formula  space group  method  volume [Å³/atom]
Ge3HSr5  I4/mcm  r2SCAN  28.8